monoclinic ZrO2 [P21/c], Co_Zr defect, charge 0, spin 5/2, about C1 symmetry, nucleus: O with 1 Co at 2.06 Å and 3 Zr at 2.13 to 2.24 Å, 2.06 Å from the atom with the most spin by PBEsol on HSE06 geometries → isotropic ¹⁷O hyperfine coupling a -10.0 MHz, axial ¹⁷O hyperfine coupling b (A∥ = a + 2b) -2.86 MHz, quadrupole coupling eQVzz/h of ¹⁷O -2.00 MHz, net spin on the atom (in its Voronoi cell) 0.120 electrons
monoclinic HfO2 [P21/c], La_Hf-In_Hf, charge -1, spin 1/2, about C1 symmetry, nucleus: O with 3 Hf at 2.05 to 2.13 Å, 2.74 Å from the atom with the most spin by r2SCAN on HSE06 geometries (remark: this charge is never the stable one; in a test radical the isotropic part was over 25% off the all-electron value) → isotropic ¹⁷O hyperfine coupling a -5.58 MHz, axial ¹⁷O hyperfine coupling b (A∥ = a + 2b) -4.31 MHz